{"compound": "3R-tungsten diselenide", "space_group": "R3m", "system": "+1% biaxial strain in (0001), no Poisson relaxation", "method": "RS-DDH", "calculated band gap [eV]": 1.42, "measured": "unstrained WSe2 (2H, P63/mmc): band gap 1.2 eV (bulk, indirect)"}
{"compound": "LaTi2Ni", "space_group": "P4/mmm", "method": "r²SCAN+rVV10", "volume [Å³ per atom]": 18.5}
{"compound": "MoW2N6", "space_group": "C222", "system": "at 0.5 GPa", "method": "DFT-HSE06", "calculated band gap [eV]": 1.35}
{"compound": "AlNiMoTa", "space_group": "F-43m", "method": "DFT (LDA)", "calculated band gap [eV]": 0.00}
{"compound": "NiPdTe4", "space_group": "P2/m", "system": "[001], [010] shear strain component = +6.75%", "method": "PBEsol+DMFT", "largest lasting moment of a d shell in the paramagnet [μB]": 0.078, "largest instantaneous moment of a d shell [μB]": 1.012, "mass enhancement of the quasiparticles": 1.093}
{"compound": "PbSi3C3Sn", "space_group": "Pm", "system": "+1% biaxial strain parallel to (001)", "method": "DFT-r2SCAN", "lowest optical phonon at the zone centre (negative if imaginary) [cm⁻¹]": 71.99}
{"compound": "Mo2Ta3", "space_group": "R-3m", "method": "DFT-HSE06", "bulk modulus [GPa]": 236}
{"compound": "Pd2AuZn3", "space_group": "P4/mmm", "system": "+0.5% biaxial strain in the (001) plane", "method": "PET-OMAD-S (machine-learned potential)", "volume [Å³ per atom]": 14.2}
{"compound": "Ca3BaSe4", "space_group": "P4/mmm", "system": "P = 4 GPa", "method": "AM05", "volume [Å³ per atom]": 26.6}
{"compound": "AlZnZr2", "space_group": "P4/mmm", "method": "DFT-r2SCAN", "lattice constant a [Å]": 3.047, "lattice constant c [Å]": 8.076, "density [g/cm³]": 6.088, "mean distance to the nearest neighbour [Å]": 2.941}
{"compound": "SnCu2Ca", "space_group": "P4/mmm", "method": "DFT (LDA)", "density of states within about 0.2 eV of the Fermi level [states/eV per atom]": 0.420, "mean Fermi velocity [10⁵ m/s]": 7.729}
{"compound": "MgLaAu2Zn2", "space_group": "P-3m1", "method": "SevenNet-0 (machine-learned potential)", "remark": "without LO-TO splitting", "highest zone-center phonon frequency [cm⁻¹]": 168}